Simulation summary

We ran transition-state theory on ωB97M-V//r²SCAN+rVV10 on the reaction [C2H3O2]* + Ru(EtCp)2 → EtCp* + [C2H3O2]Ru(EtCp) (Ru(EtCp)2 = bis(ethylcyclopentadienyl)ruthenium) at a full inhibitor layer of acetic acid (bound by AcOH + OH* → C2H3O2* + H2O; 3.4 per nm²), less one molecule per cell, on amorphous SiO<sub>2</sub> film surface with an areal OH density of 4.1/nm² (A = 1.45 nm², P = 10 Pa) (remark: not checked against measurements; from a constrained structure, not a true saddle; one patch of a glass that a learned potential made; the slab has a lower form; with estimated vibrations) and found that its log10 k<sub>fwd</sub> (k<sub>fwd</sub> in s⁻¹, adsorbed reactant) at 250 °C is -19.9.

We ran DFT-r2SCAN on β-Ga2O3 (C2/m) with Ge on 8.33% of the Ga sites (3.2×10²¹ cm⁻³) (periodic array of neutral dopants, site beside 4 O, at the undoped r2SCAN lattice, site symmetry m, no spin-orbit coupling) (remark: the same calculation in HSE06 missed its lab check; another form is close in energy, and other methods may prefer it) and found that its computed host band gap change from the same number of free electrons alone (jellium countercharge, no dopant atoms) is -0.043 eV, its upward shift of the absorption onset energy (pristine host, same electron density, uniform neutralising background) is 1.880 eV, its electron optical mass in the jellium-doped pure host at equal carrier density is 0.591 m_e and its unscreened free-carrier plasma energy of the undoped crystal with as many electrons and a uniform neutralising background is 2.72 eV.

When CHCCHCHCCHC_ads on ruthenium (10-11) is calculated with rev-vdW-DF2 (remark: this method missed its lab check), the formation energy with CH<sub>4</sub>(g) and H<sub>2</sub>(g) as reference states is 5.56 eV.

We ran rev-vdW-DF2 on a CuAl(100) slab in C2/m, No. 12 (outer planes as cut: Cu/Al/Al/Cu at depths of 0.0/0.9/1.2/1.3 Å, axes: 12.1 × 4.1 × 6.9 Å) (remark: not checked against measurements) and found that its WF is 4.41 eV.

We ran r²SCAN + Boltzmann transport with a constant mean free path on SrAuSi<sub>3</sub> in I4mm, No. 107 (structure optimized with r2SCAN) (remark: not checked against measurements) and found that its orbital MR (B ⊥ I, Bλ = 100 T nm, three-axis average) is 1.4 %, its orbital MR (B ⊥ I, Bλ = 1000 T nm, three-axis average) is 22 %, its longitudinal orbital MR (three-axis average, field × mean free path = 100 T nm) is 0.76 % and its longitudinal orbital MR (three-axis average, field × mean free path = 1000 T nm) is 5.5 %.

When Mo(NH<sub>3</sub>)F<sub>4</sub>_ads → MoF<sub>4</sub>_ads + NH<sub>3</sub>_ads on Mo<sub>2</sub>N(001) (β phase, Mo/N surface termination) is calculated with r²SCAN+rVV10//rev-vdW-DF2 (remark: the same calculation in rev-vdW-DF2 missed its lab check; may include the slab's own magnetism; the barrier may be too low, as DFT didn't follow the whole path), the barrier height from the adsorbed reactant to the transition state is 1.10 eV.

When an O atom (neighbours In at 2.11 Å (which has 7 O), In at 2.13 Å (5 O), In at 2.17 Å (4 O), In at 2.27 Å (7 O); 2.96 Å from the defect) at an O vacancy (charge +1; the missing O was bonded to 3 In and 1 Ga; nearest metals In at 2.1 Å, In at 2.2 Å, In at 2.5 Å, Ga at 3.2 Å and Ga at 3.2 Å) in amorphous InGaO_x (In/Ga = 1/1) is calculated with DFT-r2SCAN (remark: not checked against measurements; a learned potential made the glass; this form is never the stable one in HSE06), the A<sub>iso</sub>(¹⁷O) is -76.0 MHz, the smallest-magnitude ¹⁷O A-tensor principal component is -65.0 MHz, the ¹⁷O hyperfine principal value (intermediate in magnitude) is -66.0 MHz and the ¹⁷O hyperfine principal value (largest in magnitude) is -98.0 MHz.

We ran rev-vdW-DF2 on HCN adsorbed on Si-terminated IrSi(011) (axes b < a < c) (remark: this method missed its lab check) and found that its adsorption energy (negative values indicate binding) is -1.29 eV and its formation energy relative to CH<sub>4</sub>(g), NH<sub>3</sub>(g) and H<sub>2</sub>(g) is 1.92 eV.

We ran ωB97M-V//ωB97X-D3(BJ) on Br⁺ elimination from SO<sub>2</sub>Br<sub>2</sub>⁺ in vacuum to yield SO<sub>2</sub>Br (remark: not checked against measurements) and found that its energy change on dissociation at 0 K is 2.45 eV.

We ran RPBE on Cl substituting for Si at the coincidence interface of C54 TiSi2(001) with Ti-terminated TiN(111) (1 solute per 1.38 nm², 7:19 surface-cell coincidence, twist 4.2°, TiN strain -3.1% and -3.6%, axes set so that a < b < c) (remark: not checked against measurements; an idealized interface, with no sites tried inside the TiN; the host has moments that may be an artifact; the interface was relaxed in a higher electronic state) and found that its segregation energy at the most stable site, relative to a substitutional site in bulk TiSi<sub>2</sub> (negative = favorable segregation) is -1.49 eV.

We ran r²SCAN with semicore states on a Ga atom (bonded to 5 O at 1.84 to 2.06 Å) in amorphous Ga-Zn oxide (Ga:Zn = 1:1) (defect-free, quenched sample 1) (remark: such values missed their lab check; a learned potential made the glass) and found that its gallium-71 quadrupolar coupling C_Q is -11.9 MHz.

We ran LAK on r²SCAN geometries on an O atom (bonded to 2 In and 1 Zn; 1.69 Å from the defect) at an O vacancy (charge +2; the missing O was bonded to 3 In and 1 Zn; nearest metals In at 2.2 Å, In at 2.4 Å, In at 2.8 Å, In at 3.3 Å and Zn at 3.5 Å) in amorphous InGaZnO<sub>4</sub> with a low mass density of 5.53 g cm⁻³ (remark: such values missed their lab check; a learned potential made the glass; includes a lasting rearrangement of the glass) and found that its ¹⁷O quadrupolar coupling constant C_Q is 4.90 MHz.

When the reaction MoO2Cl2 → MoO2Cl* + Cl* at a full inhibitor layer of methanethiol (bound by MeSH → CH3S* + ½ H2; 7.8 per nm²) on clean molybdenum (110) surface (simulation cell cross-section 1.54 nm²) is calculated with r²SCAN+rVV10 (remark: not checked against measurements; an inhibitor lifts off the surface, over an unknown barrier; an unconfirmed saddle; includes a rearrangement of the surface; the inhibitors move aside, over an unknown barrier), the transition-state energy relative to the separated reactants is -0.23 eV.

We ran CCSD(T)//ωB97X-D3(BJ) on the gas-phase dissociative electron attachment e⁻ + AlMe(OH) → Al(OH) + CH3⁻ (remark: not checked against measurements) and found that its thermochemical threshold E<sub>th</sub>(0 K) is 1.31 eV.

We ran B2GP-PLYP-D3(BJ)//ωB97X-D3(BJ) on the gas-phase dissociation SnH(OMe) → Sn(OMe) + H (remark: not checked against measurements) and found that its BDE(0 K) is 2.58 eV.

When fcc Rh Σ9 (221)[1-10] symmetrical tilt grain boundary with C impurity (ground-state interstitial site, Γ = 1/0.87 atoms/nm²) is calculated with DFT-r2SCAN (remark: this method missed its lab check), the energy change on moving the solute from an interstitial site in bulk Rh to the segregation site is -0.65 eV.